First-principles data

r2SCAN-D4//ωB97X-D3(BJ) gives the gas-phase dissociative ionization e⁻ + EtCHO → CH3CH2CO⁺ + H + 2 e⁻ (parent molecule: propanal) a thermochemical threshold energy at 0 K of 10.48 eV.
ωB97M-V//ωB97X-D3(BJ) predicts that the gas-phase dissociative electron attachment e⁻ + InMe(NHtBu) → In(NHtBu) + CH3⁻ (remark: not checked against measurements) has a thermochemical threshold energy at 0 K of 0.77 eV.